Calculated properties

| Crystal | System | Method | Remark | Lower bound on the base-10 logarithm of the uptake rate on Cu(111) relative to HfO2 at 150 °C | Lower bound on the base-10 logarithm of the uptake rate on Cu(111) relative to HfO2 at 350 °C | Upper bound for the uptake rate on Cu(111) relative to that on HfO2, as log10, at 150 °C | Upper bound for the uptake rate on Cu(111) relative to that on HfO2, as log10, at 350 °C |
|---|---|---|---|---|---|---|---|
| bare Cu(111) surface relative to amorphous HfO2 with 6.7 OH nm⁻² | initial uptake of HfCl4 after the inhibitor 3-hexyne (100 Pa; a layer with a one-molecule gap in each cell wherever it stays), gas-phase precursor at a pressure of 10 Pa | transition-state theory on rev-vdW-DF2//r²SCAN+rVV10 (no better than guessing on published processes) | this method missed its lab check on sticking probabilities; first steps on ideal surfaces, not a film's selectivity; one patch of a glass that a learned potential made; the limits are for a further step that takes 1 s or no time; this approach missed its lab check on selectivity; uptake on HfO2 may be too high | -8.8 | -11.1 | 0.0 | -0.1 |